Calculated properties

Calculations on ZrTi5Ge3 (Amm2) with AM05 (remark: doubtful: it includes the strain energy of another functional's geometry) yield a formation enthalpy of -0.63 eV per atom.

With HSE06, we obtain for V4GeSiN2 (P-6m2) (remark: doubtful: it includes the strain energy of another functional's geometry) a formation enthalpy of -0.78 eV per atom.

Calculations on monoclinic InVO4 (C2/m) with LDA (remark: doubtful: it includes the strain energy of another functional's geometry) yield a formation enthalpy of -2.34 eV per atom.

Calculations on HfWO5 (Pm) with LDA yield a formation enthalpy of -2.97 eV per atom.